* Ti₂TaNbCo₄Al₄ in Cm: AM05 (remark: doubtful: it includes the strain energy of another functional's geometry) enthalpy of mixing ΔH_mix from the Amm2 end members TiTaCo₂Al₂ and TiNbCo₂Al₂ -0.304 meV per atom